Simulation summary

[HSE06] Cu2ZnSiS4 in Pmn21, Sb substituting for Cu, 1 in 8: substitution energy = 3.5 eV
[r2SCAN+D3(BJ)] V₃Mo₃Si₂ in No. 155, Al atom occupying a Si lattice site, sublattice concentration 1/8: substitution energy = 1.1 eV
[TM] SrZn₂Al₅ in No. 71, Tl atom occupying an Al lattice site (7-fold site), sublattice concentration 1/20 (remark: doubtful: it includes the strain energy of another functional's geometry): substitution energy = 0.6 eV
[r2SCAN] La2MoO6 in P21/c, Nb substituting for Mo, 1 in 4: substitution energy = -0.3 eV
[GAM] Ca₂SCl₂ in No. 166, O atom occupying a S lattice site, sublattice concentration 1/7 (remark: doubtful: it includes the strain energy of another functional's geometry): substitution energy = -0.4 eV
[PET-OMAD-S (machine-learned potential)] Ca4GeP in P4/mmm, Sc substituting for Ca, 1 in 16: substitution energy = 0.6 eV
[r2SCAN] ordered Mg₀.₅Hg₀.₅Se in No. 1, Zn atom occupying a Hg lattice site (site 1 of 2), sublattice concentration 1/8: substitution energy = -1.1 eV
[PET-OMAD-S (machine-learned potential)] monoclinic WP₂, vanadium atom occupying a W lattice site, sublattice concentration 1/12: substitution energy = -0.9 eV
[PBEsol] BaMg2Ge2 in I4/mmm, Li substituting for Mg, 1 in 10: substitution energy = -0.1 eV
[HSE06] ScZr₉In₂ in No. 123, Mg atom occupying an In lattice site, sublattice concentration 1/8 (remark: doubtful: it includes the strain energy of another functional's geometry): substitution energy = 1.3 eV
[SOGGA] Ti3CrN4 in Pmmm, W substituting for Ti (site 2 of 2), 1 in 12 (remark: doubtful: it includes the strain energy of another functional's geometry): substitution energy = 3.5 eV
[r2SCAN] ZrNb₂Al in No. 123, Sn atom occupying an Al lattice site, sublattice concentration 1/8: substitution energy = -0.1 eV